DFT results

SiO2 with an amorphous structure, one triplet O2 molecule, bottleneck of the migration path in one cell (ring of 7 Si, 7 O), centred 2.1 Å from the nearest unperturbed host atom, with a shortest contact of 2.59 Å between O and O by r2SCAN on r2SCAN+rVV10 geometries (remark: not checked against measurements; a learned potential made the glass; the search can miss sites where the gas takes an electron or reacts) => permeation activation energy EP (maximum along the most favorable pathway through the glass, measured from the free gas) 0.70 eV, bottleneck energy of the easiest diffusion path through the glass, relative to the most stable site 0.81 eV